{"formula": "PbZnCu4", "sg": "P-1", "xc": "PET-OMat-S (machine-learned potential)", "enthalpy of formation [eV per atom]": 0.12}
{"formula": "Co2Fe2Mn", "sg": "Fmm2", "xc": "AM05", "remark": "doubtful: it includes the strain energy of another functional's geometry", "enthalpy of formation [eV per atom]": 0.07}
{"formula": "AuFe8", "sg": "Immm", "case": "spins ferromagnetic", "xc": "LDA", "remark": "doubtful: it includes the strain energy of another functional's geometry", "enthalpy of formation [eV per atom]": 0.14}
{"formula": "Ni2ZrP2", "sg": "I4/mmm", "xc": "WC", "enthalpy of formation [eV per atom]": -0.95}